{"formula": "gas-phase reaction Ru(C6H6) + Si(NH2)4 → RuH(NHSi(NH2)3)(C6H6)", "case": "second reactant: a molecular model of an amino group; surface modeled: silicon nitride", "xc": "ωB97X-D3(BJ) (ωB97X-V for some structures)", "remark": "the new group bends back onto the metal, which a surface may not allow", "reaction entropy ΔSr (298 K, 1 bar) [J/(mol K)]": -180.3, "ΔZPVE from reactants to products [kJ mol⁻¹]": 5.3}
{"formula": "two-atom system of uncharged Ge and Y in free space", "case": "ΔE = E_pair − ΣE_atom, lowest electronic state identified", "xc": "scalar-relativistic CCSD(T)", "remark": "not checked against measurements", "V(r = 1.5 Å) [eV]": 18.76, "V(r = 1.8 Å) [eV]": 4.353, "V(r = 2 Å) [eV]": 0.701, "V(r = 2.2 Å) [eV]": -0.879}
{"formula": "amorphous SiO2 surface with an OH density of 4.1 nm⁻²", "case": "reaction O-H* + Ti(NMe2)4 → O-Ti(NMe2)3* + HNMe2 (Ti(NMe2)4 = tetrakis(dimethylamido)titanium) at a full inhibitor layer of acetic acid (bound by AcOH + OH* → C2H3O2* + H2O; 3.4 per nm²), simulation cell cross-section 1.45 nm²", "xc": "rev-vdW-DF2//r2SCAN+rVV10", "remark": "not checked against measurements; one patch of a glass that a learned potential made; the slab has a lower form", "reaction energy before product desorption, relative to the separated reactants [eV]": -0.27, "reaction energy from the separated reactants to the separated products [eV]": -0.28}
{"formula": "Si_ad on the (100) face of Pd", "case": "1.6 Si/nm², most stable site", "xc": "rev-vdW-DF2", "remark": "this method missed its lab check on pure metals", "adsorption energy (Si taken from solid Si, negative if exothermic) [eV]": -2.28}
{"formula": "the reaction CH3NHC* → CH3NC* + H* on Mo(110)", "xc": "r2SCAN+rVV10//rev-vdW-DF2", "remark": "not checked against measurements", "reaction energy with each species adsorbed separately [eV]": -0.79}
{"formula": "gaseous SiH3(NsBu2)", "case": "name: (di-sec-butylamino)silane (DSBAS)", "xc": "binary-encounter-Bethe (BEB) theory on Hartree-Fock orbitals with an ωB97M-V threshold", "remark": "not checked against measurements", "peak electron-impact total ionization cross section (TICS) [Å²]": 27.0, "electron ionization (EI) cross-section peak energy [eV]": 74}
{"formula": "initially bare Cu(110), after adsorbing 22.3 H per nm²", "case": "removal of one surface atom as CuH(g), 0.72 nm² cell", "xc": "r2SCAN+rVV10", "remark": "not checked against measurements; an upper bound", "E_rem, lowest value among the sites found, any ligands sourced from the surface [eV]": 3.67}
{"formula": "the gas-phase dissociative ionization e⁻ + Zr(MeCp)2Me(OMe) → Zr(MeCp)2(OMe) + CH3⁺ + 2 e⁻", "xc": "B2GP-PLYP-D3(BJ)//ωB97X-D3(BJ)", "remark": "not checked against measurements", "reaction threshold energy from thermochemistry at 0 K [eV]": 12.31}